{"compound": "Fe4CoAl2", "space_group": "R-3m", "system": "neutral aluminum vacancy (V(Al)), Al-rich", "method": "r2SCAN", "remark": "ends as Co on Al's site beside a vacancy of Co", "unrelaxed formation energy E_f [eV]": 3.45, "change in net magnetisation [Bohr magnetons]": 2.3}
{"compound": "Cr4As3", "space_group": "Cm", "system": "neutral Cr vacancy, site 2a at 0.35 0 0.04, Cr-rich", "method": "r2SCAN", "unrelaxed formation energy E_f [eV]": 0.50, "change in net magnetisation [Bohr magnetons]": 4}
{"compound": "YVB4", "space_group": "Pbam", "system": "neutral boron vacancy (Vac(B)), site 4h at 0.21 0.81 0.5, B-rich", "method": "r2SCAN", "unrelaxed formation energy E_f [eV]": 3.67, "change in net magnetisation [Bohr magnetons]": 0.0}
{"compound": "Mg15Cr", "space_group": "P-6m2", "system": "neutral chromium vacancy (V(Cr)), Cr-rich", "method": "r2SCAN", "unrelaxed formation energy E_f [eV]": 0.36, "change in net magnetisation [Bohr magnetons]": 4.2}
{"compound": "IrAg2Zn3", "space_group": "Cmmm", "system": "neutral iridium vacancy (V(Ir)), Ir-rich", "method": "r2SCAN", "unrelaxed formation energy E_f [eV]": 1.20, "change in net magnetisation [Bohr magnetons]": 0.0}
{"compound": "W2As3", "space_group": "C2/m", "system": "neutral arsenic vacancy (V(As)), site 4i at 0.39 0 0.87, As-rich", "method": "r2SCAN", "unrelaxed formation energy E_f [eV]": 2.69, "change in net magnetisation [Bohr magnetons]": 0.0}
{"compound": "ordered ZnSe0.75S0.25", "space_group": "P-43m", "system": "neutral selenium vacancy (V(Se)), Se-rich", "method": "r2SCAN", "unrelaxed formation energy E_f [eV]": 4.56, "change in net magnetisation [Bohr magnetons]": 0.0}
{"compound": "C14 YMg2", "system": "neutral magnesium vacancy (V(Mg)), site 6h at 0.83 0.66 0.25, Mg-rich", "method": "r2SCAN", "unrelaxed formation energy E_f [eV]": 1.56}
{"compound": "Sc5Hf3N8", "space_group": "R-3m", "system": "neutral scandium vacancy (V(Sc)), site 9d at 0.5 0 0.5, Sc-rich", "method": "r2SCAN", "unrelaxed formation energy E_f [eV]": 5.14, "change in net magnetisation [Bohr magnetons]": 0.0}
{"compound": "ScRh3Si7", "space_group": "R-3c", "system": "neutral rhodium vacancy (V(Rh)), Rh-rich", "method": "r2SCAN", "unrelaxed formation energy E_f [eV]": 4.72, "change in net magnetisation [Bohr magnetons]": 0.0}
{"compound": "BaTi5O11", "space_group": "P2_1/c", "system": "neutral titanium vacancy (V(Ti)), site 4e at 0.24 0.18 0.69, Ti-rich", "method": "r2SCAN", "unrelaxed formation energy E_f [eV]": 16.71, "change in net magnetisation [Bohr magnetons]": 2}
{"compound": "telluronevskite (Bi3TeSe2)", "system": "neutral selenium vacancy (V(Se)), site 2d at 1/3 2/3 0.06, Se-rich", "method": "r2SCAN+rVV10", "unrelaxed formation energy E_f [eV]": 1.99}
{"compound": "ZrOS", "space_group": "P213", "system": "neutral O vacancy, O-rich", "method": "r2SCAN", "unrelaxed formation energy E_f [eV]": 6.09, "change in net magnetisation [Bohr magnetons]": 0.0}
{"compound": "YIrAl", "space_group": "Pnma", "system": "neutral yttrium vacancy (V(Y)), Y-rich", "method": "r2SCAN", "unrelaxed formation energy E_f [eV]": 4.02, "change in net magnetisation [Bohr magnetons]": 0.0}
{"compound": "Mg6SnO8", "space_group": "Fm-3m", "system": "neutral Mg vacancy, Mg-rich", "method": "r2SCAN", "unrelaxed formation energy E_f [eV]": 10.46}
{"compound": "scheelite-type LuVO4", "space_group": "I41/a", "system": "neutral O vacancy, O-rich", "method": "r2SCAN", "unrelaxed formation energy E_f [eV]": 5.69, "change in net magnetisation [Bohr magnetons]": 2}